Computed values

According to HSE06-D3(BJ)//r2SCAN+rVV10 with a ωB97M-V cluster correction, the etch step (*Ge)2(*GeH)Si(OH) + HF(g) + H2O(g) → (*Ge)2SiF(OH) + *GeH2 + H2O(g) (HF breaking the Si-Ge dimer bond, with H2O as the proton's relay) on OH/H-terminated Si0.5Ge0.5(100) (OH on Si and H on Ge in each dimer, alternating sides of the row) (Si site with initial bond lengths Si-O 1.66 Å and Si-Ge 2.39, 2.39, 2.46 Å, breaking the 2.46 Å bond, 1.22 nm² cell) (remark: r2SCAN+rVV10 missed its lab check on barriers; one random arrangement of the alloy) has a barrier height ΔE‡ above the adsorbed pre-reaction complex of 0.96 eV, an E(TS) − E(separated reactants) of -0.20 eV, a reverse barrier height (from an intermediate state) of 1.81 eV and a maximum energy increase from any state to any later state along the reaction path, counting desorption of 0.96 eV. At the RPBE//rev-vdW-DF2 level, decomposition of Mo(CO)6* to Mo(CO)5* + CO* on t-MoSi2(112) with Si termination and a precoverage of 4.8 H/nm² (surface cell area 1.65 nm²) (remark: it binds differently on the clean surface) shows a coverage-induced shift of the transition-state energy from its clean-surface value, both relative to the gas phase of 0.00 eV. At the ωB97M-V//r2SCAN+rVV10 level, the ligand transfer F* + Ga(CH3)3 → CH3* + GaF(CH3)2, which hands CH3 to a top Zr atom (originally bonded to 6 F) on β-ZrF4 (-111) surface (1.80 nm² surface cell) (remark: r2SCAN+rVV10 missed its lab check on barriers; a higher saddle may lie on the way; a lower path may exist) shows a barrier height measured from the adsorbed state of 0.44 eV, an energy of the transition state relative to the isolated reactants of -0.18 eV and an E_a,rev (from the adsorbed products) of 0.42 eV. At the HSE level, substitutional Ni on the W site with an adjacent H adatom in freestanding single-layer 2H-WSe2 (remark: such sites, shapes and spins missed their lab check) shows a shortest Ni–Se bond length, charge state -1 of 2.30 Å, a q_Bader(Ni), charge state -1 of 0.33 e, a shortest H–Se bond length, charge state -1 of 1.49 Å, a z(H) − z(outer atomic plane), charge state q = -1 of 1.17 Å, a q_Bader(H), charge state -1 of -0.11 e and a shortest Ni–Se bond length, charge state -2 of 2.31 Å. According to transition-state theory on PBEsol with r2SCAN+rVV10's prefactor, a single Mn adatom on W(110) under 1.5% of biaxial tension (remark: not checked against measurements) has a hop frequency per pathway in the easiest direction at 25 °C of 260000 s⁻¹, a hop frequency per pathway in the easiest direction at 100 °C of 6.4e+06 s⁻¹, a hop frequency per pathway in the easiest direction at 250 °C of 2.6e+08 s⁻¹ and a hop frequency per pathway in the easiest direction at 400 °C of 2e+09 s⁻¹. According to DLPNO-CCSD(T)/CBS//B3LYP-D4 plus ωB97M-V/SMD solvation, water-induced Si–O bond scission of Si(OH)3-OH in aqueous medium (1 extra explicit H2O, pure water, associative mechanism) (remark: this method missed its lab check; the change with temperature is unreliable) has a log10(k_Eyring/s⁻¹) per bond at 80 °C in pure water of -5.5 and a log10(k_Eyring/s⁻¹) per bond at 160 °C in pure water of -3.6. According to LDA on r2SCAN+rVV10 geometries, the CoAl(110)/w-Ga0.67Sc0.33N(0001)/CoAl(110) heterostructure under short-circuit boundary conditions (8 cation monolayers, alloy ordered with zigzag chains of the minor cation, misfit taken up by straining the CsCl-type CoAl, atomically abrupt interfaces, no domain walls) (remark: the same calculation in HSE06 missed its lab check; the electrode is strained by up to 6.6%) has a φ_Bn at the interface where P points from the electrode into the film of 1.04 eV, an electron SBH at the interface on the head side of the polarization vector of 1.71 eV, a p-type Schottky barrier with polarisation pointing away from the interface of 2.06 eV and a p-type Schottky barrier with polarisation pointing towards the interface of 1.39 eV. At the HSE level, a substitutional B impurity at the Si site paired with a substitutional N impurity at the O site in zircon-type hafnium silicate (charge -1, spin 1/2, about Cs symmetry, nucleus: O with 1 B at 1.50 Å and 2 Hf at 2.10 to 2.18 Å, 2.56 Å from the atom with the most spin, mean of 2 alike) shows a p-projected spin magnetization within the atom's PAW sphere of 0.016 electrons. At the RPBE//r2SCAN+rVV10 level, the reaction O-H* + Zr(NMe2)4 → O-Zr(NMe2)3* + HNMe2 (first ligand exchange) on hydroxylated monoclinic HfO2(-111) with 2.3 terminal OH, 2.3 bridging OH and 2.3 H2O per nm² (1.31 nm² surface cell) (remark: not checked against measurements; includes a rearrangement after desorption; other bonds change too) shows an energy required to desorb the gaseous product of -0.70 eV. At the LAK on r2SCAN geometries level, an H atom (neighbours Ga at 1.63 Å (which has 4 O); nearest O at 2.48 and 2.64 Å) at an O vacancy holding one H (charge -1; as H on metal; the missing O was bonded to 1 In, 2 Ga and 1 Zn; nearest metals Ga at 1.6 Å, Ga at 1.8 Å, Zn at 2.5 Å, In at 2.8 Å and Ga at 3.3 Å) in amorphous 2:3:1 indium-gallium-zinc oxide (remark: such values missed their lab check, which had only other elements; a learned potential made the glass; metals trap two of the electrons, and in HSE06 such forms are almost never as stable as charge +1) shows a NQCC C_Q for ²H of 0.057 MHz and an asymmetry parameter η of the electric field gradient tensor of 0.11. At the optB88-vdW//rev-vdW-DF2 level, the reaction SiH3N(CH3)2* → N(CH3)2* + SiH3* on Co/Si-terminated CoSi(100) precovered with 3.4 N(CH3)2 per nm² (surface cell area 1.17 nm²) (remark: the same calculation in rev-vdW-DF2 missed its lab check on clean surfaces' barriers; the barrier may be too high, as the path starts above the reactants' lowest state) shows an E_a,app (from the gas-phase reactant) of 0.37 eV and a coverage-induced shift of the transition-state energy from its clean-surface value, both relative to the gas phase of 1.31 eV. According to ωB97M-V//ωB97X-D3(BJ), gaseous TiCl3(py) (name: trichloro(pyridine)titanium) (remark: not checked against measurements) has an adiabatic ionization energy of 7.14 eV.